DFT results

According to r2SCAN on HSE06 geometries, a substitutional Cu impurity at the Mg site in MgO [Fm-3m] (charge +1, spin 1, about Oh symmetry, nucleus: Mg with 6 O at 2.07 to 2.21 Å, 4.24 Å from the atom with the most spin, mean of 6 alike) (remark: the isotropic part lacks core polarization) has an isotropic ²⁵Mg hyperfine coupling a of -0.43 MHz and an axial ²⁵Mg hyperfine coupling b (A∥ = a + 2b) of -0.20 MHz.

According to HSE06 hybrid DFT, Nb on Hf's site next to Si on Hf's site in monoclinic HfO2 [P21/c] (in its lowest form at each charge) (remark: not checked against measurements) has a transition level above valence band (+1/0) of 4.06 eV, a pressure coefficient of the transition level's height above the valence band (+1/0) of 23 meV/GPa and a pressure coefficient of the transition level's depth below the conduction band (+1/0) of -22 meV/GPa.

At the rev-vdW-DF2 level, the band of the rock of NH2 bonded to Hf (one mode per cell) at the reacting site before the step N-HfCl(NH2)2* + NH3 → N-Hf(NH2)3* + HCl (earlier: HfCl4 binds at N-H and loses Cl as HCl, then NH3 replaces the grafted group's Cl with NH2, releasing HCl (twice)) on (0001)-oriented β-Si3N4 with 6.0 NH2 and 6.0 NH surface species per nm² (lateral cell size 1.5 nm²) (remark: not checked against measurements; less sure, as it couples to atoms that were held) shows an infrared intensity (per cell, field normal to the surface) of 8.8 km/mol.

At the r2SCAN+rVV10 level, the band of the rock of CH3 bonded to Si (mixed with the antisymmetric Si-C stretch of CH3 bonded to Si; the 3rd highest in wavenumber of 3 such; 2 modes per cell) at the reacting site before the step O-SiMe3* + SiCl4 → O-SiCl3* + SiMe3Cl (earlier: SiMe3(NMe2) binds at O-H and loses NMe2 as HNMe2) on α-cristobalite SiO2(101) with 4.9 single silanols per nm² (1.6 nm² cell) (remark: less sure, as it couples to atoms that were held) shows a share of the named motion in the band of 64 %.

According to r2SCAN+rVV10//rev-vdW-DF2, Co(CH3NC(CH3)NCH3)* + O* → Co* + CH3NC(CH3)(O)NCH3* on Co(0001) (Me-amd: N,N'-dimethylacetamidinate) (remark: the same calculation in rev-vdW-DF2 missed its lab check) has an activation barrier from the separately adsorbed reactants of 1.47 eV.

At the r2SCAN meta-GGA level, Ge on Si's site next to a vacancy of C in 4H-SiC [P63mc] (4H polytype, charge 0, on the C site with 4 Si at 1.89 Å and the Si site with 4 C at 1.89 to 1.90 Å, atom: C with 3 Si at 1.87 to 1.90 Å and 1 Ge at 2.10 Å, 2.1 Å from the defect) (remark: the vacancy's electrons may be shared out unevenly) shows a Bader charge of C (ground state) of -2.40 e and a change in the Bader charge of C (from the perfect crystal) of 0.37 e.

According to DFT (PBEsol), Ruddlesden-Popper Ba4Zr3O10 ((001) film at -2% biaxial strain, space group Cmce, the ideal Ruddlesden-Popper cell's axes a ≤ b) (remark: not checked against measurements; the Ruddlesden-Popper cell can't hold tilts that may lower it) has a lattice constant a of 4.099 Å, a lattice constant b of 4.099 Å, a lattice constant c of 30.527 Å, a volume per formula unit of 256.42 Å³ and a mean bond angle at the anions that join octahedra of 169.4 degrees.

At the DFT (PBEsol) level, a single Sn adatom on Si(100)-(2×1):H (1 H per Si dimer atom) (remark: the same calculation in r2SCAN+rVV10 missed its lab check on barriers; a lower route may have been missed) shows a hopping diffusion barrier in the easiest direction of 1.240 eV.

At the r2SCAN+rVV10 level, cubic rocksalt (B1) ZnO with 8.33% cobalt substitution on the cation sublattice (0 GPa, Zn44Co4O48 quasirandom supercell, single configuration) (remark: not checked against measurements) shows a lattice constant a of 4.252 Å.

At the harmonic transition-state theory on optB88-vdW//rev-vdW-DF2 level, the reaction Ni(CH2CHCH2)(Cp)* → Ni(CH2CHCH)(Cp)* + H* on Ni-terminated δ-Ni2Si(100) (axes b < a < c) precovered with 13.4 Si per nm² (simulation cell of 1.05 nm² in the surface plane) (remark: the same calculation in rev-vdW-DF2 missed its lab check on clean surfaces' barriers; the surface itself rearranges; may be too fast, as any rise to the separated fragments isn't counted) shows a log10 of the forward rate constant in s⁻¹ (200 °C) of -3.0, a log10 of the forward rate constant in s⁻¹ (300 °C) of -0.1, a log10 of the forward rate constant in s⁻¹ (400 °C) of 1.9 and a log10 of the reaction probability per collision from the gas (300 °C) of 0.0.

According to r2SCAN ΔSCF on HSE06 geometries, an added O atom (bonded to 1 O at 1.47 Å, 2 Zn at 2.06 to 2.13 Å and 1 Hf at 2.17 Å; 0.4 Å into the amorphous In3GaZn2O8 from the interface) at interstitial O (charge 0; 0.4 Å into the amorphous In3GaZn2O8 from the interface) in a stack of all-amorphous HfO2-on-In3GaZn2O8 stack (remark: atoms' shifts narrowly missed their lab check; one small model of the interface) has a core-level O 1s binding-energy shift (relative to the mean line inside the amorphous In3GaZn2O8 without the defect) of 1.83 eV.

At the optB86b-vdW on r2SCAN geometries level, In on Al's site in V2AlC [P63/mmc] (remark: not checked against measurements) shows a solution energy (against bulk In and bulk Al) of 0.84 eV.

According to rev-vdW-DF2, the reaction Ni(CH2CHCH2)(Cp)* → Ni(CH2CHCH2)* + (Cp)* on Ni/Si-terminated NiSi(111) precovered with 4.3 I per nm² (simulation cell of 1.16 nm² in the surface plane) (remark: this method missed its lab check on clean surfaces' barriers; the layer rearranges into a higher form than its reference, and a lower one may exist; the clean surface was searched harder than the layer; DFT didn't follow the whole path; it binds differently on the clean surface; the clean surface's value is doubtful) has an energy of the transition state less that on the clean surface, both relative to the gas of 1.39 eV.

At the r2SCAN meta-GGA level, an O atom (bonded to 2 Ga and 1 Zn; 2.66 Å from the defect) at an O vacancy (charge +2; the missing O was bonded to 3 Ga; nearest metals Ga at 2.2 Å, Ga at 2.5 Å, Ga at 2.6 Å, Ga at 3.1 Å and Zn at 3.1 Å) in a-Ga-Zn-O (cation ratio Ga:Zn = 5:1) (remark: not checked against measurements; a learned potential made the glass; without the cell's charged background, about 0.2 eV higher per unit of positive charge; with the core hole its sign may differ) shows an initial-state O 1s binding-energy shift (relative to its element's mean in the defect-free film) of 0.35 eV and an initial-state O 1s binding-energy shift (relative to the same atom without the defect) of 0.04 eV.

At the r2SCAN on r2SCAN+rVV10 geometries level, a surface Ti atom (bonded to 5 O, and to N of the adsorbate; 0.7 Å below the adsorbate-free surface's top heavy atom; one of 2 alike) beside intact adsorbed SiH(NMe2)3 on clean anatase TiO2(101) (coverage = 0.86/nm2) (remark: at best metastable, as a reacted form is lower; less sure, as electrons probably drifted into a level that the hole pulls down) shows a Bader charge of Ti (with the core hole, counting its charge) of 2.07 e.

At the LAK on r2SCAN geometries level, an O atom (bonded to 3 In; 3.62 Å from the defect) at an O vacancy (charge +2; the missing O was bonded to 2 In and 1 Ga; nearest metals Ga at 2.1 Å, In at 2.3 Å, In at 2.4 Å, In at 3.4 Å and In at 3.6 Å) in amorphous In-Ga oxide (In:Ga = 2:1) (remark: such values missed their lab check; a learned potential made the glass) shows a quadrupole coupling C_Q of ¹⁷O of 5.20 MHz.

According to r2SCAN meta-GGA, Nb on Hf's site in a stack of monoclinic HfO2(010) between TiN(001) electrodes with 7.5 more O per nm² (3.0 Å from the electrode's outer plane at interface 1, at a site bonded to 7 O, 9.4×10¹³ per cm²) (remark: one site in one model; only its sign was checked against measurements) has a shift of the electron barrier (positive if the effective work function rises) of -0.11 eV.

At the r2SCAN+rVV10 level, the reaction Zn(C2H5)2(g) → ZnC2H5* + C2H5* (dissociative adsorption; ZnC2H5 goes to the As atom and C2H5 to the Ga atom) at two top atoms that face each other across a trough (bare Ga and bare As) on clean GaAs(110) (1.35 nm² cell) shows a Zn-As distance at the transition state (a bond that the reaction forms) of 2.76 Å, a C-Ga distance at the transition state (a bond that the reaction forms) of 2.24 Å, a Zn-C distance at the transition state (a bond that the reaction breaks) of 2.09 Å and a lower bound on the transition state's imaginary frequency of 275 cm-1.

According to B2GP-PLYP-D3(BJ)//ωB97X-D3(BJ), the gas-phase dissociative ionization e⁻ + Ti(OMe)4(SMe2) → Ti(OMe)4 + Me2S⁺ + 2 e⁻ (remark: not checked against measurements) has a thermochemical threshold energy at 0 K of 8.90 eV.

At the DD-PBE0 on HSE06 geometries level, Mg on Al's site next to O on N's site in wurtzite AlN [P63mc] (charge +1, spin 1/2, about Cs symmetry, nucleus: N with 3 Al at 1.91 Å and 1 Mg at 2.21 Å, with the most spin) shows an isotropic ¹⁴N hyperfine coupling a of 14.9 MHz, an axial ¹⁴N hyperfine coupling b (A∥ = a + 2b) of 29.4 MHz, a quadrupole coupling eQVzz/h of ¹⁴N of 5.02 MHz and a net spin on the atom (in its Voronoi cell) of 0.620 electrons.

At the optB88-vdW//rev-vdW-DF2 level, the transformation of C6H6* into CHCHCHCHCHCH* on iridium (100) (remark: the same calculation in rev-vdW-DF2 missed its lab check) shows an activation barrier from the adsorbed reactant of 1.58 eV and an energy of the transition state relative to the gas-phase reactant of -1.33 eV.

According to B3LYP-D4/C-PCM with no outer waters, aqueous [VOF(OH)3]²⁻ (distorted square pyramidal, doublet) has a highest harmonic wavenumber of 3798 cm-1.

At the optB88-vdW//rev-vdW-DF2 level, the elementary reaction MoO2Br2(ads) + SiI3(ads) → MoO2Br(ads) + SiBrI3(ads) on Mo/Si-terminated tetr-MoSi2(110) (remark: the same calculation in rev-vdW-DF2 missed its lab check; a much lower path may exist) shows an activation barrier from the separately adsorbed reactants of 1.24 eV.

At the r2SCAN meta-GGA level, InSb (F-43m) with Si on 6.25% of the Sb sites (9.0×10²⁰ cm⁻³) (periodic array of neutral dopants, at the undoped r2SCAN+rVV10 lattice) (remark: not checked against measurements) shows a change from spin-orbit coupling in the Fermi level's depth in the band (undoped host with as many holes in rigid bands) of 0.196 eV.

At the optB88-vdW//rev-vdW-DF2 level, SiH3 adsorbed on Co/Si-terminated CoSi(100) precovered with 0.6 iPr-dad per nm² (1.56 nm² cell, iPr-dad: 1,4-diisopropyl-1,4-diazabutadiene) (remark: the same calculation in rev-vdW-DF2 missed its lab check on clean surfaces) shows a formation energy (against SiH4(g) and H2(g)) of -1.21 eV.

According to r2SCAN meta-GGA, a missing Se atom next to a substitutional Re impurity at the W site in 2H-WSe2 [P63/mmc] (polytype 2H, measured unit-cell dimensions, charge q = +1) (remark: such values missed their lab check, which had only other elements) has an initial-state Se 3d binding-energy shift from the perfect crystal (mean over 2 atoms 4.1 Å from the defect's centre) of 0.35 eV, an initial-state Se 3d binding-energy shift from the perfect crystal (one atom 4.2 Å from the defect's centre) of 0.49 eV and an initial-state W 4f binding-energy shift from the perfect crystal (mean over 2 atoms 4.2 Å from the defect's centre) of 0.40 eV.

According to r2SCAN meta-GGA, near-interfacial V_O defect with one Cl atom added, a-SiO2 on a-InGaZnO4 (5.6 Å into the a-SiO2 from interface 1) (remark: one site in one model; a lower state of another sort isn't counted; not checked against measurements) has a binding energy (positive if bound) relative to a free Cl atom (Fermi level at the VBM of amorphous InGaZnO4) of 2.42 eV, a binding energy (positive if bound) relative to a free Cl atom (Fermi level at mid-gap of amorphous InGaZnO4) of 3.18 eV and a binding energy (positive if bound) relative to a free Cl atom (Fermi level at the CBM of amorphous InGaZnO4) of 3.93 eV.

At the LAK on r2SCAN geometries level, a Zn atom (bonded to 3 O; to 4 O without the defect; 3.21 Å from the defect) at interstitial H (charge -1; as a hydroxyl; nearest metals Zn at 2.4 Å, Zn at 2.5 Å, In at 2.9 Å, Zn at 3.0 Å and In at 3.1 Å) in amorphous In-Zn oxide (In:Zn = 1:2) (remark: such values missed their lab check; a learned potential made the glass; it may ionize in a larger cell; metals trap two of the electrons, and in HSE06 such forms are almost never as stable as charge +1; includes a lasting rearrangement of the glass) shows a quadrupole coupling C_Q of ⁶⁷Zn of 50.1 MHz.

At the rev-vdW-DF2 level, the surface reaction N2O(ads) → NO(ads) + N(ads) on Cp-covered Ru(0001) (1.9 Cp nm⁻²) (simulation cell of 1.59 nm² in the surface plane) (remark: this method missed its lab check on clean surfaces' barriers; the clean surface's value is doubtful; the clean surface's cell may differ in width) shows an energy of the transition state less that on the clean surface, both relative to the gas of -0.18 eV.

At the r2SCAN meta-GGA level, an O atom (bonded to 3 Ga; 3.31 Å from the defect) at interstitial H (charge -1; as a hydroxyl; nearest metals Ga at 2.3 Å, Ga at 2.5 Å, Ga at 2.5 Å, Zn at 3.0 Å and Zn at 3.5 Å) in amorphous Ga-Zn oxide (Ga:Zn = 1:2) (remark: such values missed their lab check; a learned potential made the glass; metals trap two of the electrons, and in HSE06 such forms are almost never as stable as charge +1) shows a quadrupole coupling C_Q of ¹⁷O of 6.07 MHz and a field-gradient asymmetry η of 0.25.

At the HISS + one-dimensional multiphonon theory with HSE06 coupling level, an interstitial F atom next to a substitutional Al impurity at the Ga site in InGaZnO4 [P2/m] (no cation disorder, net spin moment per supercell 1 μB in charge state 0 and 0 μB in charge state -1) (remark: the carrier changes its orbital on the way; depends on where the coupling is taken; such values missed their lab check badly, and real capture can be far faster) shows a direct multiphonon capture cross-section at 300 K (electron capture at charge 0) of 1.5e-18 cm².

According to r2SCAN meta-GGA, an O atom (bonded to 3 Ga; to 1 In and 2 Ga without the defect; 3.47 Å from the defect) at interstitial H (charge +1; as a hydroxyl; nearest metals Ga at 2.3 Å, Ga at 2.7 Å, In at 2.7 Å, Ga at 2.8 Å and Ga at 2.9 Å) in amorphous In-Ga oxide (In:Ga = 1:2) (remark: such values missed their lab check; a learned potential made the glass; includes a lasting rearrangement of the glass) has a quadrupole coupling C_Q of ¹⁷O of 4.62 MHz and a field-gradient asymmetry η of 0.73.